compound & symmetry & system & theory & remark & result \\
\hline
BeCd$_{2}$O$_{3}$ & Pca2$_{1}$ & - & DFT (r2SCAN) & - & mass per unit volume 7.04 g/cm3; cohesive energy per atom 4.19 eV per atom \\
Sm5Co7BH9 & P4/nmm & double counting: fixed, bands: pbesol, kelvin: 600 & PBEsol+DMFT at 600 K with a fixed double counting, paramagnetic & 4f levels left out; 4f moments left out & energy gap from paramagnetic DMFT 0.0 eV; DFT+DMFT mass enhancement factor 2.62; Sommerfeld coefficient γ per formula unit from DMFT 210.4 mJ/(mol K²); largest persistent on-site moment along one axis in the paramagnetic DMFT solution 1.09 μ_B; largest equal-time local moment along one axis in DMFT 1.70 μ_B \\
RaNaP & P$\bar{6}$2m & - & the relaxation of a second structure type (r²SCAN) & - & change in DFT band gap on going to the half-Heusler structure -0.06 eV; volumetric change ΔV/V on adopting the C1_b (half-Heusler) structure 15.9 % \\
VAl$_{2}$O$_{4}$ & I$\bar{4}$2d & - & r²SCAN+U & - & largest atomic magnetic moment 2.11 μ_B; μ$_{0M}$ 0.00 T; E(lowest non-FM order) − E(FM) -315 meV per magnetic atom \\
zavaritskite (BiOF) & P4/nmm & (001) surface & DFT (r2SCAN) & - & E$_{surf}$ 0.19 J m-2 \\
(1 2 0)-oriented marcasite-type cobalt ditelluride surface & - & - & DFT (r2SCAN) & - & E$_{surf}$ 0.44 J m-2 \\
NiCo$_{4}$B & Cmcm & - & DFT (r2SCAN) & - & mass per unit volume 8.45 g/cm3; E$_{hull}$ (compound itself excluded from the hull) 69 meV per atom; cohesive energy per atom 5.01 eV per atom; density of states at the Fermi energy 0.68 per eV per atom \\
SbAsSe4 & C2 & - & r²SCAN+rVV10 & - & mass per unit volume 5.28 g/cm3; E$_{hull}$ (compound itself excluded from the hull) 12 meV per atom; cohesive energy per atom 2.94 eV per atom \\